PBEsol on HSE06 geometries predicts that a substitutional Hf impurity at the Mg site in MgO (magnesium oxide) (charge 0, spin 1, about C2h symmetry, nucleus: Mg with 6 O at 2.10 to 2.18 Å, 2.95 Å from the atom with the most spin, mean of 2 alike) (remark: another electronic state than HSE06's; not a gapped ground state in this method; the isotropic part lacks core polarization) has an isotropic ²⁵Mg hyperfine coupling a of -5.42 MHz and an axial ²⁵Mg hyperfine coupling b (A∥ = a + 2b) of -0.25 MHz.